Simulation summary

DFT (r2SCAN) run on Pt3Cr(SO4)4 [#2] (remark: the magnetic order is undecided) finished: magnetic moment per atom = 0.17 Bohr magnetons per atom
revTPSS run on Mn3Al4 [#139] (remark: the magnetic order is undecided) finished: magnetic moment per atom = 0.07 Bohr magnetons per atom
r²SCAN+rVV10 run on MgSbF5 [#15] finished: magnetic moment per atom = 0.00 Bohr magnetons per atom
r²SCAN+rVV10 run on Fe4Co5 [I4/mmm] finished: magnetic moment per atom = 2.29 Bohr magnetons per atom
DFT (r2SCAN) run on Sr3NdMn2O8 [Amm2] (remark: 4f moments left out; the magnetic order is undecided) finished: magnetic moment per atom = 0.50 Bohr magnetons per atom
r²SCAN+rVV10 run on Ba3Bi5 [#43] finished: magnetic moment per atom = 0.00 Bohr magnetons per atom
optB86b-vdW run on Ge2As2Se5 [P-3m1] finished: magnetic moment per atom = 0.00 Bohr magnetons per atom
r²SCAN+rVV10 run on BaPdAuBi2 [P21/m] finished: magnetic moment per atom = 0.00 Bohr magnetons per atom